r2SCAN gives Mg4SSeTe2 [#156] an electron effective mass of 0.24 m_e.
r2SCAN predicts that AlIn3GeO8 [Cm] has a density of 5.999 g/cm³, a mean distance to the nearest neighbour of 1.947 Å, a lattice constant a of 12.51 Å, a lattice constant b of 3.108 Å, a lattice constant c of 10.01 Å and a β of the conventional cell of 125.5 °.
HSE06 gives HfMoPtTi [#99] (remark: without LO-TO splitting) a highest zone-center phonon of 281 cm-1.
r2SCAN gives Au2MgSc [#194] a resistivity from phonons at 300 K (in the basal plane) of 22.55 μΩ cm, a resistivity from phonons at 300 K (along c) of 29.05 μΩ cm, an electron-phonon coupling constant λ of 0.379 and an electrons' mean free path at 300 K of 5.884 nm.
mBEEF gives Ag2AuS4TiTl [#111] a volume of 26 Å³/atom.
PBEsol predicts that Br2Cl2HgNa2 [#5] (remark: doubtful) has a hole mass (harmonic mean over directions) of 1.004 m_e.
PBEsol predicts that GeO14Sc4Si3 [#6] has a volume of 11 Å³/atom.
GFN1-xTB (tight binding) predicts that AlAs3Ga2 [#156] has a volume of 23 Å³/atom.
r2SCAN predicts that Ba4Ge3HfO12 [#123] (remark: without LO-TO splitting) has a highest zone-center phonon of 771 cm-1.
LDA predicts that Ti3RuRh2 [P4/mmm] has a density of states within about 0.2 eV of the Fermi level of 1.010 states/eV per atom.
HSE06 gives CuNiRu2 [#166] a theoretical band gap of 0.0 eV.
PBEsol gives Hf3P4V [#156] an elastic constant C13 of 114.9 GPa, an elastic constant C33 of 274.7 GPa, an elastic constant C44 of 145.4 GPa, a largest spin moment on one atom of 0.133 μB, a Poisson's ratio (Hill average) of 0.263 and a longitudinal speed of sound in a polycrystal of 5.495 km/s.
PBEsol predicts that AsB2In2P3 [#115] (remark: without LO-TO splitting) has a highest zone-center phonon of 619 cm-1.
HSEsol gives AuCoMnPt [#47] (remark: not the ground state; doubtful: the run may have ended in a false, metastable or unconverged electronic or spin state) a spin polarisation near the Fermi level of -24.59 %.
r2SCAN gives AsBaO6SbSr [#8] a volume of 14 Å³/atom.
r2SCAN gives LaSbSiSn [#47] (remark: doubtful) a density of states within about 0.4 eV of the Fermi level of 0.551 states/eV per atom.